Computed values

Sn2S2SeTe (Pm), sheet, 1 layer
functional: rev-vdW-DF2
heat of formation: -0.24 eV atom⁻¹

SrCuO2 (Cmcm)
functional: PBEsol
heat of formation: -1.78 eV atom⁻¹

sinoite (Si<sub>2</sub>N<sub>2</sub>O)
functional: LAK
heat of formation: -1.85 eV atom⁻¹
measured: formation enthalpy = -887.5 kJ/mol (sinoite, 298.15 K)

Ag2TeI4 (I4/m)
functional: PBEsol
heat of formation: -0.31 eV atom⁻¹